Computed values

| compound | space group | system | functional | remark | εzz (z normal to the (001) plane) [%] |
|---|---|---|---|---|---|
| Na3Ag3O2I2 | P-4m2 | +2% biaxial strain in the (001) plane | DFT (PBEsol) | - | -1.836 |
| ordered Cd0.5Zn0.5C2N2S2 | I-4 | biaxial ε∥ = +1.2%, (001) plane | DFT (PBEsol) | - | -2.314 |
| Ag3VO4 | C2/c | -1.5% biaxial strain in the (001) plane | DFT (r2SCAN) | - | 1.698 |
| defect chalcopyrite CdGa2Se4 | I-4 | -1% biaxial strain in the (001) plane | DFT (r2SCAN) | - | 1.195 |
| Au3Cu2Ag3 | P-4m2 | biaxial ε∥ = +1.5%, (001) plane | DFT (PBE) | - | -2.222 |
| L10 NiFe | - | biaxial ε∥ = +1%, (001) plane | DFT (PBE) | - | -0.995 |
| HfV2H4 | I41/a | biaxial ε∥ = -1.5%, (001) plane | DFT (r2SCAN) | - | 1.788 |
| InPS2Te2 | C2 | biaxial ε∥ = -1%, (001) plane | PBE+D3(BJ) | - | 0.974 |
| tetragonal perovskite lead titanate | - | biaxial ε∥ = +0.5%, (001) plane | DFT (PBEsol) | - | -1.322 |
| ordered BaHf0.25Zr0.25Ti0.5O3 | I4/mmm | biaxial ε∥ = +1%, (001) plane | DFT (PBEsol) | - | -0.578 |
| Mg2Co3Ni3C2 | P-4m2 | biaxial ε∥ = +1.5%, (001) plane | DFT (LDA) | - | -0.820 |
| chromium nitride | I4/mmm | biaxial ε∥ = -4.5%, (001) plane | DFT (PBEsol) | - | 1.773 |
| NiWNb2Mo4 | P4/mmm | +0.5% biaxial strain in the (001) plane | DFT (PBE) | - | -0.471 |
| NbZrCrN3 | I4mm | biaxial ε∥ = -1%, (001) plane | DFT (PBE) | - | 0.742 |
| yttrium tantalate | I-4m2 | biaxial ε∥ = +1.6%, (001) plane | DFT (r2SCAN) | - | -1.857 |
| Co9PtNi2 | P4/mmm | +4.5% biaxial strain in the (001) plane | DFT (PBEsol) | - | -5.618 |
| Ag2CuAl9 | P4/mmm | biaxial ε∥ = +2.4%, (001) plane | DFT (r2SCAN) | - | -1.788 |
| LaB2C2 | P4/mbm | biaxial ε∥ = +2%, (001) plane | DFT (PBE) | - | -0.914 |
| KCrAs2O7 | C2 | -1.5% biaxial strain in the (001) plane | DFT (PBEsol) | doubtful: the cells may differ in a second way, such as a distortion that only some of them made, so their differences needn't come from the stated change | 5.769 |
| tetragonal potassium hexabromostannate | P4/mnc | biaxial ε∥ = +2.4%, (001) plane | DFT (PBE) | - | -2.289 |
| erbium niobate | I-4m2 | biaxial ε∥ = +1.5%, (001) plane | DFT (PBEsol) | - | -1.812 |
| Mg2SO | P4/mmm | +1% biaxial strain in the (001) plane | DFT (PBEsol) | - | -0.506 |
| sodium bismuth sulfide | I41/amd | biaxial ε∥ = -2%, (001) plane | DFT (PBEsol) | - | 0.968 |
| Sc2Ru3Ni3C2 | P-4m2 | biaxial ε∥ = -1%, (001) plane | DFT (PBE) | - | 0.839 |